Calculated properties

Q: What does r2SCAN+rVV10 give for RhZrTe4 [P63/mmc]?
A: The formation energy per atom is -0.66 eV/atom.

Task: estimate the r2SCAN result for Nb3Mn3AlSi2 [P-62m] (remark: the magnetic order is undecided).
Answer: maximum local magnetic moment 3.24 Bohr magnetons, magnetization 0.75 T, magnitude of the spin polarization at the Fermi level 23 % and E(lowest non-FM order) − E(FM) 0.0 meV per magnetic atom

Task: estimate the r2SCAN result for Rb3Ba7Ni5Ir5O30 [R3m].
Answer: shear modulus G 35 GPa and Young modulus 93 GPa

Q: What does r2SCAN give for CoV₂Hf [R3m] (spin-restricted)?
A: The theoretical density is 9.85 g/cc, the atomization energy per atom is 5.21 eV/atom and the density of states at the Fermi level is 1.292 per eV per atom.